r2SCAN+rVV10 predicts that hexagonal MoS2 (0001)/CaP (10-10) has a work of separation of 0.679 J/m2, a shortest interatomic distance across the interface of 2.86 Å and an interface dipole of 1.63 eV.
r2SCAN+rVV10 with HSE06 band edges gives the TiO2 (112) [I41/amd]/Ca3Ti2O7 (100) heterointerface a band offset VBM(TiO2) − VBM(Ca3Ti2O7) of 0.591 eV and a band offset CBM(TiO2) − CBM(Ca3Ti2O7) of 0.151 eV.
r2SCAN+rVV10 predicts that Hf6NiAlSb [I4cm] has a work of adhesion to Mg(0001) (r2SCAN+rVV10) of 2.19 J/m2 and a wetting ratio W_ad/2γ with Mg(0001) (r²SCAN+rVV10) of 1.55.
r2SCAN predicts that amorphous SiO2/HfO2 with an oxide layer of 75% W and 25% Al (remark: a learned potential made the glass) has a threshold voltage shift of -0.057 V, a Δt (thickness added to the stack) of 3.80 Å and an energy per cation with respect to the bulk crystalline oxide of 0.223 eV.
r2SCAN+rVV10 predicts that Pnma FeB(001) on Fm-3m Cu(100) has a work of separation of 3.43 J/m2, a shortest interatomic distance across the interface of 2.03 Å and a contact potential difference Φ(FeB) − Φ(Cu) of 0.169 eV.
a dielectric-dependent hybrid with spin–orbit coupling gives the PbGe0.75Hf0.25O3/NaSbO3 heterojunction (substrate: LSAT(001)) a band offset VBM(PbHf0.25Ge0.75O3) − VBM(NaSbO3) of 1.70 eV, a computed band gap E_g of PbGe0.75Hf0.25O3 of 3.13 eV and a computed band gap E_g of NaSbO3 of 3.63 eV.
r2SCAN+rVV10 predicts that R-3m PdCoO2(01-12) on Fd-3m ZnFe2O4(110) has a shortest interatomic distance across the interface of 1.88 Å and an interface dipole of -0.312 eV.
HSE06 with spin–orbit coupling gives the GaSb/Al0.5In0.5As heterojunction (substrate: In0.55Ga0.45As(001)) a band offset CBM(In0.5Al0.5As) − CBM(GaSb) of -0.370 eV, a band offset VBM(GaSb) − VBM(In0.5Al0.5As) of 1.14 eV, a computed band gap E_g of GaSb of 0.650 eV and a computed band gap E_g of Al0.5In0.5As of 1.42 eV.
r2SCAN+rVV10 gives I4/mmm Cs2HgO2(001) on R3m GeTe(11-20) a work of separation of 0.249 J/m2, a shortest interatomic distance across the interface of 3.70 Å and an interface dipole of -1.35 eV.
r2SCAN+rVV10 predicts that Pm-3m HoHg(111) on P63mc BeO(10-10) (remark: this method failed a lab check: work of separation) has a work of separation of 1.76 J/m2.
r2SCAN+rVV10 gives a Sn (100) coating on Al2O3 (100) (β-gallia structure) an interfacial distance of 3.35 Å.
r2SCAN+rVV10 predicts that TiNBr/HfSeS bilayer has an interlayer binding energy per unit area of 11.8 meV/Å^2, an interlayer distance of 3.39 Å and an interface dipole of -0.0524 eV.
r2SCAN+rVV10 with HSE06 band edges predicts that I41/amd NbBO4(100) on C2/m AlNbO4(001) has a band offset VBM(NbBO4) − VBM(AlNbO4) of 0.400 eV and a band offset CBM(NbBO4) − CBM(AlNbO4) of -0.413 eV.
r2SCAN+rVV10 with HSE06 band edges predicts that the ferroelectric orthorhombic HfO2 (100)/B (01-12) heterointerface has a band offset VBM(HfO2) − VBM(B) of -4.43 eV and a band offset CBM(HfO2) − CBM(B) of -0.439 eV.
r2SCAN+rVV10 with HSE06 band edges predicts that the CsCl (110)/CsGeI3 (11-20) heterointerface has a band offset VBM(CsCl) − VBM(CsGeI3) of -1.56 eV and a band offset CBM(CsCl) − CBM(CsGeI3) of 3.96 eV.
r2SCAN+rVV10 predicts that a Fe (110) coating on AlF3 (01−12) (rhombohedral trifluoride structure) (remark: this method failed a lab check: a work of adhesion's change between two substrates) has a work of separation of 0.640 J/m2, a work of adhesion (limited to the metal's work of cohesion) of 0.636 J/m2 and a wetting angle of 141 °.